Within HSE06, the Zn_Ga-Mn_Ga associate in wurtzite GaN [P6₃mc] (charge 0, spin 3/2, about Cs symmetry, nucleus: Zn with 4 N at 2.00 to 2.13 Å, part of the defect, 3.2 Å from the atom with the most spin) (remark: the isotropic part lacks core polarization) is found to have a ⁶⁷Zn isotropic hyperfine interaction A_iso of 3.83 MHz and a ⁶⁷Zn dipolar hyperfine coupling T (A∥ = a_iso + 2T) of -0.07 MHz. Within r²SCAN on HSE06 geometries, the Si_Zn-Ag_Zn associate in wurtzite ZnO [P6₃mc] (charge +2, spin 1/2, about C1 symmetry, nucleus: Zn with 4 O at 1.96 to 1.98 Å, 3.1 Å from the atom with the most spin) (remark: the isotropic part lacks core polarization) is found to have a ⁶⁷Zn isotropic hyperfine interaction A_iso of -8.20 MHz and a ⁶⁷Zn dipolar hyperfine coupling T (A∥ = a_iso + 2T) of -1.82 MHz. Pt on Si's site next to Zn on Si's site in diamond cubic Si [Fd-3m] (charge -1, spin 1/2, about Cs symmetry, nucleus: Zn with 3 Si at 2.35 to 2.37 Å and 1 Pt at 2.54 Å, part of the defect, 2.54 Å from the atom with the most spin) was studied in PBEsol on HSE06 geometries (remark: sensitive to the k-mesh; rough, as it's sensitive to the k-mesh; the isotropic part lacks core polarization), where its ⁶⁷Zn isotropic hyperfine interaction A_iso equals -2.59 MHz and its ⁶⁷Zn dipolar hyperfine coupling T (A∥ = a_iso + 2T) equals 1.01 MHz. A Zn_C center in cubic C [Fd-3m] (charge +1, spin 3/2, about Td symmetry, nucleus: Zn with 4 C at 1.82 Å, part of the defect, 1.82 Å from the atom with the most spin) was studied in DD-PBE0 on HSE06 geometries (remark: the isotropic part lacks core polarization), where its ⁶⁷Zn isotropic hyperfine interaction A_iso equals -44.5 MHz and its ⁶⁷Zn dipolar hyperfine coupling T (A∥ = a_iso + 2T) equals 0.00 MHz.